First-principles data

With r²SCAN, we obtain for ordered Ge$_{0.75}$Si$_{0.25}$ (space group P$\bar{4}$m2, No. 115) a maximum phonon wavenumber of 404 cm⁻¹, an average phonon wavenumber of 227 cm⁻¹, an equivalent Debye temperature for the first phonon frequency moment of 435 K, a largest frequency gap in the phonon band structure of 66 cm⁻¹, an energy of zero-point lattice vibrations of 42.2 meV atom⁻¹ and a specific isochoric heat capacity c$_{v}$ at T = 298 K of 0.361 J/(g K). Calculations on Li$_{8}$TaO$_{6}$ (space group P$\bar{1}$, No. 2) with r²SCAN yield a maximum phonon wavenumber of 776 cm⁻¹, a frequency of the highest longitudinal optical (LO) mode at the Γ point of 771 cm⁻¹, an average phonon wavenumber of 408 cm⁻¹, an equivalent Debye temperature for the first phonon frequency moment of 783 K, a largest frequency gap in the phonon band structure of 15 cm⁻¹ and an energy of zero-point lattice vibrations of 75.9 meV atom⁻¹. With r2SCAN+rVV10, we obtain for Sr2ZnBiP (space group P21/m) a maximum phonon wavenumber of 386 cm⁻¹, a frequency of the highest longitudinal optical (LO) mode at the Γ point of 386 cm⁻¹, an average phonon wavenumber of 132 cm⁻¹, an equivalent Debye temperature for the first phonon frequency moment of 252 K, a largest frequency gap in the phonon band structure of 104 cm⁻¹ and an energy of zero-point lattice vibrations of 24.5 meV atom⁻¹. With r2SCAN+U+rVV10, we obtain for MnCl$_{2}$·2H$_{2}$O (space group C2/m, No. 12) (remark: has imaginary modes) a maximum phonon wavenumber of 3677 cm⁻¹ and a frequency of the highest longitudinal optical (LO) mode at the Γ point of 3676 cm⁻¹.